Calculated properties

With r²SCAN, we obtain for Fr2OsF6 (space group P-3m1) a formation energy of -2.50 eV per atom.

Calculations on K3CaPu2O6 (space group C2/m) with r²SCAN yield a formation energy of -2.74 eV per atom.

With r²SCAN, we obtain for LaFe2Ga2C (space group P4/mmm) a formation energy of -0.23 eV per atom.

Calculations on Ba4CuIr2O9 (space group P1) with r²SCAN yield a formation energy of -2.00 eV per atom.

With r²SCAN, we obtain for Sc4Ni2ZnGa (space group R-3m) a formation energy of -0.48 eV per atom.

With r²SCAN, we obtain for Zn13Ga3 (space group Amm2) a formation energy of 0.03 eV per atom.

With r2SCAN+rVV10, we obtain for K3Pa2PuTe6 (space group C2/m) a formation energy of -1.26 eV per atom.

Calculations on Li3ReO4 (space group P2/c) with r²SCAN yield a formation energy of -2.03 eV per atom.

With r2SCAN+rVV10, we obtain for GdI2Cl (space group C2/m) a formation energy of -1.92 eV per atom.

With r²SCAN, we obtain for SrAuGe (space group P-6m2) a formation energy of -0.75 eV per atom.

Calculations on LaAuAs (space group P63/mmc) with r²SCAN yield a formation energy of -1.15 eV per atom.

With r²SCAN, we obtain for Rb4NaPu3O12 (space group Im-3m) a formation energy of -2.49 eV per atom.

Calculations on MgNi4Zn5 (space group P4/mmm) with r²SCAN yield a formation energy of -0.20 eV per atom.

With r²SCAN, we obtain for Sc3IrAl3Si2 (space group P-62m) a formation energy of -0.93 eV per atom.

With r2SCAN+U+rVV10, we obtain for Na2AgCrBr6 (space group R3) a formation energy of -1.16 eV per atom.

With r²SCAN, we obtain for Mg2AuGa (space group P21/m) a formation energy of -0.40 eV per atom.

Calculations on Hf2NbPd (space group P4/mmm) with r²SCAN yield a formation energy of -0.35 eV per atom.

Calculations on RbGaZrCl6 (space group P-31c) with r2SCAN+rVV10 yield a formation energy of -1.91 eV per atom.

With r²SCAN, we obtain for Mg3Au4Al7 (space group C2/m) a formation energy of -0.37 eV per atom.

Calculations on MoFe3 (space group Fm-3m) with r²SCAN yield a formation energy of 0.12 eV per atom.

Calculations on BaNb4O5F (space group P4/mmm) with r²SCAN yield a formation energy of -2.67 eV per atom.

With r²SCAN, we obtain for Hf2TaMn3 (space group P63/mmc) a formation energy of -0.13 eV per atom.

Calculations on Er2MgGe2 (space group P4/mbm) with r²SCAN yield a formation energy of -0.86 eV per atom.

With r²SCAN, we obtain for Nb6VMo5 (space group Immm) a formation energy of -0.11 eV per atom.

Calculations on Ti5MnPt6 (space group Immm) with r²SCAN yield a formation energy of -0.94 eV per atom.

With r²SCAN, we obtain for Ag3ZnGa12 (space group P4/mmm) a formation energy of 0.14 eV per atom.

With r²SCAN, we obtain for ScTi4Ir5 (space group P4/mmm) a formation energy of -0.96 eV per atom.

With r²SCAN, we obtain for Sc3PtGa2Al3 (space group P-62m) a formation energy of -0.93 eV per atom.

With r²SCAN, we obtain for Mg2Pt5GaB2 (space group P4/mbm) a formation energy of -0.59 eV per atom.

With r²SCAN, we obtain for RaBe2P2 (space group I4/mmm) a formation energy of -0.79 eV per atom.

Calculations on K2CeAs2O6 (space group P-3m1) with r²SCAN yield a formation energy of -2.19 eV per atom.

With r²SCAN, we obtain for ZrCu4Ga (space group F-43m) a formation energy of -0.15 eV per atom.